| formula | space group | method | mass per unit volume [g/cm³] | nearest-neighbor distance averaged over all atoms [Å] | unit cell dimension a [Å] | unit cell dimension c [Å] | mean Ti-site bond distance (CN = 6) [Å] |
|---|---|---|---|---|---|---|---|
| TiTaNb4N6 | P3m1, No. 156 | DFT (PBE) | 8.935 | 2.187 | 3.094 | 15.35 | 2.153 |